Calculated properties

V₁₇S₃₂ [#12] by DFT-r2SCAN => mass density 3.56 g/cc, formation energy with respect to competing phases 26 meV per atom, E_coh 4.61 eV per atom
CaMg₂Mn₂(CN₂)₅ [#2] by r²SCAN+rVV10 => formation energy from the elements -0.66 eV per atom